Simulation summary

B1 Li2 Na1 O8 P2 (P-1, triclinic) / r2SCAN / electron effective mass mn* (density of states) 0.58 m_0 / effective density of states in the conduction band at room temperature 1.1e+19 cm^-3 / gap to the next-higher conduction band 1.94 eV / mh* 4.8 m_0 / hole density-of-states effective mass 5.1 m_0 / effective DOS Nv (T = 300 K) 2.9e+20 cm^-3